With r2SCAN+rVV10, we obtain for SeI2Br6 [No. 15] a cell volume per atom of 35.8 Å³/atom. Calculations on Sr2Ni3IrSb4 [No. 115] with r2SCAN yield a DOS at the Fermi level of 0.66 per eV per atom. With r2SCAN, we obtain for LaMnNi3Al [No. 187] a bare conduction-electron plasma energy Ep of 4.10 eV, a minimum unscreened ħω_p over polarizations of 3.17 eV, a lowest-energy plasmon of 12.52 eV, a Q_LSP (−ε′/ε″) at 633 nm of 0.14, a solar absorptance at zero transmittance of 41 % and a visible light transmission (VLT) through a 10 nm film of 27 %. With r2SCAN+U shifted to the HSE06 gap, we obtain for Mn2O3 [No. 148] a calculated absorption onset relative to the band gap of 0.01 eV, an energy at which direct absorption first reaches 10 per micrometre of 2.49 eV, a direct-transition absorption coefficient α(589 nm) of 0.00 per μm and a η_max of an ideal 0.5 μm thick solar cell (direct transitions only) of 15.4 %. Calculations on LiC3O3N3H3Cl [No. 160] with r2SCAN + spin-orbit coupling yield a magnitude of the valence-band spin splitting of 0.00 meV and a conduction-electron spin splitting of 0.00 meV. Calculations on Sc2MnCo2 [No. 71] with r2SCAN yield a Fermi-level DOS projected onto Sc 3d orbitals (per eV per Sc atom) of 0.51, a Fermi-level DOS projected onto Mn 3d orbitals (per eV per Mn atom) of 0.50 and a Fermi-level DOS projected onto Co 3d orbitals (per eV per Co atom) of 0.54. With r2SCAN, we obtain for Ti2Sb [No. 129] an average Bader volume of Ti of 13.3 Å^3 and an average Bader volume of Sb of 30.7 Å^3. Calculations on Sc2CoB6 [No. 55] with r2SCAN yield a Vzz at the Co nucleus of 3.52 ×10²¹ V/m², an EFG asymmetry parameter η at the Co site of 0.25, a magnitude of the Co quadrupole coupling constant of 35.7 MHz and a highest nuclear quadrupole resonance frequency of cobalt of 7.61 MHz.